Simulation summary

| Formula | Symmetry | System | Theory | Result |
|---|---|---|---|---|
| cubic SrCa3Pt | #221 | - | HSE06 | DOS within ~0.4 eV of EF 0.564 states/eV per atom; arithmetic mean of the Voigt and Reuss shear moduli 16.47 GPa; Hill-averaged Young's modulus 41.25 GPa; single-crystal elastic constant C11 56.30 GPa; single-crystal elastic constant C12 13.48 GPa; single-crystal elastic constant C44 13.80 GPa |
| LaScZn4 | F-43m | neutral Sc-on-La antisite, 24-atom cell | MS0 | DOS within ~0.4 eV of EF 0.668 states/eV per atom |
| B2 PdIn | - | Ru dopant on a Pd site, 1 in 16 | r²SCAN | DOS within ~0.4 eV of EF 0.319 states/eV per atom |
| trigonal Sc9Ga3O2 | #164 | Al dopant on a Ga site (site 2 of 2), 1 in 6 | PBEsol | DOS within ~0.4 eV of EF 0.829 states/eV per atom |